Calculated properties

Compound  System  Method  Remark  Initial-state O 1s binding-energy shift (relative to its element's mean in the defect-free film) [eV]  Initial-state O 1s binding-energy shift (relative to the same atom without the defect) [eV]
am-InGaZnO4  O atom (bonded to 2 In and 1 Ga; 2.87 Å from the defect) at an O vacancy holding one H (charge -1; as H on metal; the missing O was bonded to 3 In and 1 Zn; nearest metals Zn at 1.6 Å, In at 1.9 Å, In at 2.4 Å, In at 2.4 Å and Ga at 3.5 Å)  r2SCAN  not checked against measurements; a learned potential made the glass; metals trap two of the electrons, and in HSE06 such forms are almost never as stable as charge +1; without the cell's charged background, about 0.2 eV higher per unit of positive charge; with the core hole its sign may differ  -0.35  0.03